Computed values

crystal; space group; method; remark; result; lab value
BiSnF5; #14; r2SCAN+rVV10; -; calculated lowest direct bandgap 3.50 eV; -
Ca3Zr4As3; #12; r2SCAN; -; net spin moment 0.00 μB per atom; -
BaGe2O4; #148; r2SCAN; -; "mass density 4.29 g/cm³; decomposition energy ΔE_d (compound minus competing phases) 141 meV atom⁻¹; crystal binding energy relative to isolated atoms 5.07 eV atom⁻¹"; -
SrFe2SiO5; #11; r2SCAN+U; the magnetic order is undecided; "highest magnetic moment on any atom 3.53 Bohr magnetons; volume magnetization μ_0M 0.10 T; energy gain of the FM state over the most stable alternative spin configuration -31 meV per magnetic atom"; -
Hg2AuGaTe4; #121; r2SCAN+rVV10; -; enthalpy of formation -0.19 eV atom⁻¹; -
PtF3; #2; r2SCAN+rVV10; -; net spin moment 0.00 μB per atom; PtF3 (phase not stated): saturation moment per atom 0.2 μB (4.2 K)
HfRu5Cu2; #28; r2SCAN; -; "mass density 12.08 g/cm³; decomposition energy ΔE_d (compound minus competing phases) 66 meV atom⁻¹; crystal binding energy relative to isolated atoms 5.85 eV atom⁻¹; D(E_F) 0.58 per eV per atom"; -
Co2MnSiO6; P-1; r2SCAN+U; the magnetic order is undecided; "highest magnetic moment on any atom 2.62 Bohr magnetons; volume magnetization μ_0M 0.35 T; energy gain of the FM state over the most stable alternative spin configuration -23 meV per magnetic atom"; -
CrGa; #166; PBEsol; -; "highest magnetic moment on any atom 1.18 Bohr magnetons; volume magnetization μ_0M 0.10 T; magnitude of the spin polarisation of the Fermi-level density of states 20 %"; -
K2Ba10Ca2Ni7O27; C2; r2SCAN; -; bulk modulus B_0 99 GPa; -
Rh4O3; #150; r2SCAN; -; net spin moment 0.00 μB per atom; -
GeSe; R-3m; r2SCAN+D4; -; "mass density 5.25 g/cm³; decomposition energy ΔE_d (compound minus competing phases) -7 meV atom⁻¹"; GeSe (orthorhombic, Pnma): density 5.529 g/cm³